Computed values

At the r2SCAN molecular dynamics level, a primary O recoil in Si$_2$N$_2$O (sinoite structure with c < b < a, coordination 2 Si, 200-atom supercell at 0 K, recoil ≈3° away from [010], 74° from the nearest bond vector, path missing the Si atom 0.4 Å ahead by 1.6 Å) (remark: this method missed its lab check in oxides) shows a threshold displacement energy for any permanent damage of 18.0 eV and a displacement threshold T$_d$ for generating any Frenkel pair of 18.0 eV.
At the r2SCAN molecular dynamics level, a primary F recoil in AlF$_3$ (α-AlF$_3$ structure, struck atom bonded to 2 Al, 176-atom cell, T = 0 K, recoil along [0.86 0.14 -1 0.32] (four-index hexagonal axes), 29° off the nearest bond vector, passing 0.9 Å from the Al atom 1.6 Å ahead) (remark: not checked against measurements) shows a threshold displacement energy for any permanent damage of 28.4 eV and a displacement threshold T$_d$ for generating any Frenkel pair of 28.4 eV.